Formula & Space group & System & Method & Remark & Net spin moment of the cell [μB] & Largest spin moment on one atom [μB] \\
\hline
trigonal ZrSn3S4Se4 & P3m1 & point defect Cl_S (site 1 of 4), site fraction 1/12 & PBE+D3(BJ) & doubtful & 0.288 & 0.019 \\
trigonal MgZn5O6 & P3m1 & neutral point defect V_Zn (site 5 of 5), 36-atom supercell & PBEsol & doubtful: the moment doesn't fit the electron count, so bands are partly filled on this k-mesh & 1.706 & 0.311 \\
thortveitite-type In2Si2O7 & - & point defect Bi_Si, site fraction 1/6 & r2SCAN+D3(BJ) & - & 1 & 0.256 \\
trigonal Ge5Si7 & P3m1 & neutral point defect V_Ge (site 1 of 5), 36-atom supercell & r2SCAN & doubtful: the moment doesn't fit the electron count, so bands are partly filled on this k-mesh & 0.746 & 0.134 \\
tetragonal CaMoO4 & I41/a & point defect Ta_Mo, with 25% tantalum & PBE & doubtful & 0.000 & 0.000 \\
Rb4Pd3Ni3S8 & C2 & Cr substituting for Ni (site 3 of 3), 1 in 6 & r2SCAN & - & 4 & 3.224 \\
trigonal InGa3B2P6 & P3m1 & neutral point defect V_P (site 1 of 6), 36-atom supercell & r2SCAN & - & 1 & 0.117 \\
cubic In3GaAs4 & P-43m & neutral point defect V_In, 32-atom supercell & PBE & doubtful & 0.212 & 0.014 \\
tetragonal CdCr2S4 & I41/amd & point defect Cu_Cd, site fraction 1/4 & LDA & doubtful: the moment doesn't fit the electron count, so bands are partly filled on this k-mesh & 22.89 & 2.600 \\
Al5P2As3 & R3m & neutral Al-on-P antisite (site 2 of 2), 70-atom cell & PBE & - & 2 & 0.239 \\
ZnInAlO4 & Imma & Cd substituting for In, 1 in 4 & LDA & - & 0.988 & 0.132 \\
cubic spinel Ge3N4 & - & neutral point defect V_Ge (6-fold site), 28-atom supercell & SCAN & - & 3.998 & 0.476 \\
rhombohedral ReAg2Cl6 & R-3 & neutral point defect V_Re, 36-atom supercell & PBE & - & 5 & 1.401 \\
trigonal TiSiC2 & P3m1 & neutral point defect V_Si (site 3 of 4), 48-atom supercell & PBEsol & doubtful: the moment doesn't fit the electron count, so bands are partly filled on this k-mesh & 1.21 & 0.124 \\
tetragonal InGaAl2N4 & I-4 & neutral point defect V_Ga, 40-atom supercell & LDA & - & 3 & 0.404 \\
InGa3Se2S2 & P3m1 & P substituting for S (next to 3 Ga), 1 in 8 & PBE+D3(BJ) & doubtful: the moment doesn't fit the electron count, so bands are partly filled on this k-mesh & 0.556 & 0.069 \\